DFT results

Compound; Symmetry; Theory; Optical transmission window width above the lowest-energy plasmon [eV]; Photon-energy span of the hyperbolic band [eV]; Chroma √(a*² + b*²); L* value; CIELAB a*; b* component in CIE L*a*b* color space
Sr3NdO4; P2/c; r2SCAN+rVV10; 2.67; 0.00; 62; 39; 45; 43
Ge4W3N9; P-6m2; DFT (r2SCAN); 0.30; 0.49; 3; 58; -2; 2
Na3C4S; P3m1; r2SCAN+rVV10; 1.01; 1.33; 20; 44; -6; -19
La2BiO2; I4/mmm; DFT (r2SCAN); 0.62; 1.66; 29; 45; 27; -11
BaAg3Se3; Cmcm; DFT (r2SCAN); 0.36; 0.33; 18; 43; -1; -18
Mg3Zr12N16; Im-3m; DFT (r2SCAN); 0.12; 0.00; 5; 40; -2; -5
Y3N2S; P-3m1; DFT (r2SCAN); 1.16; 0.43; 20; 40; 20; -1
Li4Au2InSn; I-42d; DFT (r2SCAN); 0.00; 0.00; 61; 90; -12; 59
TiN; -; DFT (r2SCAN); 0.00; 0.00; 54; 87; -3; 54
ZnSc8Hf6N15; R-3m; DFT (r2SCAN); 0.75; 0.00; 62; 43; 61; -5
Sc3ZrTiN5; R3m; DFT (r2SCAN); 0.00; 0.00; 19; 44; 18; -7
Cu3ZnS8; R-3; DFT (r2SCAN); 0.00; 0.00; 21; 48; -9; -19
KTe2; Immm; DFT (r2SCAN); 0.22; 3.98; 0.0; 86; 0.00; 0.0
Ba4PbBi2SnO12; R-3; DFT (r2SCAN); 0.30; 0.00; 3; 42; 0.00; 3
SrY3Te4; Pm-3m; DFT (r2SCAN); 0.00; 0.00; 42; 36; 38; -18
Tl3Ta2O6; P6_3/mcm; r2SCAN+rVV10; 0.00; 1.45; 4; 72; 0.00; 4
Nd14Cu2P6S7; P6_3/mmc; DFT (r2SCAN); 0.00; 0.00; 21; 46; -7; -20
Y3Cu2O6; I4/mmm; DFT (r2SCAN); 0.88; 1.26; 13; 40; -6; -11
Ba3Ag2; R-3; DFT (r2SCAN); 0.00; 0.00; 3; 77; 3; -1
Be12SiB6; Pmm2; DFT (r2SCAN); 0.00; 0.00; 49; 51; 49; -4
Ba15O14; Fmmm; DFT (r2SCAN); 3.52; 0.38; 7; 38; 0.00; -7
CaSc4Se4I2; P-3m1; r2SCAN+rVV10; 0.00; 0.75; 37; 55; 17; 33
Ta3SeS8; P2_1/m; DFT (r2SCAN); 0.01; 0.56; 5; 66; -4; -2
CsWO3; Pm-3m; DFT (r2SCAN); 1.10; 0.00; 73; 45; 72; 14
C14H3F4; P-6; DFT (r2SCAN); 1.20; 1.45; 22; 24; 8; -20
MgSc2S3; Immm; r2SCAN+rVV10; 1.23; 0.00; 68; 66; 11; 67
LiBaO; P4/nmm; DFT (r2SCAN); 0.49; 0.23; 23; 40; 5; -22
Y2Sc3O7; C2/m; DFT (r2SCAN); 3.87; 0.27; 22; 33; 21; 2
MgTi2Ta2N5; R-3m; DFT (r2SCAN); 0.00; 0.00; 43; 74; -4; 43
AlTi7N8; Fm-3m; DFT (r2SCAN); 0.00; 0.00; 58; 83; 1; 58
Mo3O7F2; Amm2; DFT (r2SCAN); 1.03; 0.13; 22; 44; 19; 11
K8NbMo7O24; Pm-3m; DFT (r2SCAN); 1.21; 0.00; 65; 35; 65; -5